Simulation summary

We ran r2SCAN+D3(BJ) on Zr2TiSe3Te3 (Cm, No. 8) and found that its lattice constant a is 14.38 angstrom, its b-axis lattice constant is 3.808 angstrom and its cell length c is 9.434 angstrom.